DFT results

Q: What does MACE-MPA-0 (machine-learned potential) give for KBeP (P63/mmc)?
A: The bulk modulus K is 51 GPa.

Task: estimate the MACE-MPA-0+D3(BJ) (machine-learned potential) result for Ga₃In₅Te₄Se₄ (P3m1, No. 156).
Answer: bulk modulus K 25 GPa